Crystal & Space group & System & Theory & Remark & Result \\
\hline
2H-tungsten(IV) sulfide & P63/mmc & Cl_S & r²SCAN & - & (1+/0) thermodynamic transition level above the valence band edge 0.89 eV \\
ordered NiGe0.5Si0.5 & P21/m & V_Ni[0], site 2e at 0.0 0.25 0.3, Ni-rich & r²SCAN & - & defect formation energy without geometry optimisation 1.90 eV; change in net magnetisation 0.0 μ_B \\
cubic boron monoarsenide & F-43m & B_As & r2SCAN with HSE06 band edges & further charges may be stable & (0/1−) thermodynamic transition level above the valence band edge 0.28 eV; (0/1−) thermodynamic transition level below the conduction band edge 1.55 eV; (1−/2−) thermodynamic transition level above the valence band edge 0.56 eV; (1−/2−) thermodynamic transition level below the conduction band edge 1.28 eV \\
In3AsSe6 & P-1 & Ge_As & r2SCAN+rVV10 with HSE06 band edges & further charges may be stable & spectral width of the emission at T = 300 K (e⁻ capture, initial q = 0) 0.33 eV \\
Ca2W2N5 & C2/m & dilute Cu solute & r²SCAN & it replaces Ca; with a chemical potential of -2.83 eV for the replaced atom & heat of solution with respect to the pure elemental solute 0.49 eV \\
Zn2As2O7 (zinc pyroarsenate) & C2/c & N_O, site 8f at 0.13 0.5 0.77 & r2SCAN with HSE06 band edges & - & number of unpaired electrons (q = +1) 2; number of unpaired electrons (q = 0) 1; number of unpaired electrons (q = -1) 0.00 \\
RuAg2O2F4 (2 0 -1) & C2/m & terminated by 2 F over Ag & r2SCAN+rVV10 & - & calculated surface electronic gap 0.90 eV \\
cubic potassium hexabromostannate(IV) & - & (1 1 0) facet, terminated by half a plane of Br over K2SnBr2, from the bulk band edges & HSE06 & - & E_vac − E_VBM 7.45 eV \\
H-type La2Si2O7 & P-1 & Zr on La's site, site 2i at 0.24 0.72 0.35 & HSE06 & - & full width at half maximum of the emission band at 300 K for hole capture at charge 0 0.77 eV \\
Pd6NbMg (1 0 1) & P4/mmm & terminated by half a plane of MgPd over 2 Pd & r²SCAN & - & surface energy averaged over both terminations 1.97 J m⁻²; mean surface stress (f_xx + f_yy)/2 (tension positive) 1.6 N/m \\
LiDyP4O12 (lithium dysprosium tetraphosphate) & C2/c & (0 0 1) facet, terminated by half a plane of O over O, half a plane of O and P & r²SCAN & - & outward relaxation of surface O atoms relative to the slab center 0.29 angstrom \\
BiPdHo & F-43m & V_Bi, in the growth that favours it most & r2SCAN with HSE06 band edges & - & E_form at the VBM (q = +2) 3.77 eV; E_form at the VBM (q = +1) 3.07 eV; E_form at the VBM (q = 0) 3.14 eV \\
Fe2Mn0.5V0.5Al & I4mm & random alloy & r²SCAN & - & average first-neighbour Fe–Mn interatomic distance 2.52 angstrom; average first-neighbour Fe–V interatomic distance 2.51 angstrom; average first-neighbour Mn–Al interatomic distance 2.90 angstrom; average first-neighbour V–Al interatomic distance 2.90 angstrom \\
CePu2I6 & C2/m & - & r2SCAN+rVV10 & - & energy per unit area required to peel a layer from the bulk 12.8 meV/Å²; per-atom exfoliation energy 68 meV per atom; exfoliation energy from a more stable stacking 13.3 meV/Å²; Fermi-level DOS of the isolated layer 0.76 per eV per atom \\
ordered Ba0.25Sr0.75O & Cmmm & N_O, site 4i at 0 0.26 0 & r2SCAN with HSE06 band edges & - & number of unpaired electrons (q = +1) 2; number of unpaired electrons (q = 0) 1; number of unpaired electrons (q = -1) 0.00 \\
rutile tin(IV) oxide & - & Ta_Sn–Ga_Sn pair & r²SCAN & - & binding energy of the complex (energy cost of separating the pair) for Ga_Sn[1−] + Ta_Sn[1+] → (Ga_Sn–Ta_Sn)[0] 0.53 eV \\